Computed values

At the r2SCAN level, the (121) surface of perovskite dysprosium orthogallate (remark: 4f levels left out) shows an IP of 6.6 eV.

At the DD-r²SCANH with spin-orbit coupling level, SrCd3O4 (space group Imm2, orthorhombic) shows a minimum direct energy gap less the fundamental gap with the dielectric-dependent hybrid DD-r²SCANH of 0.30 eV.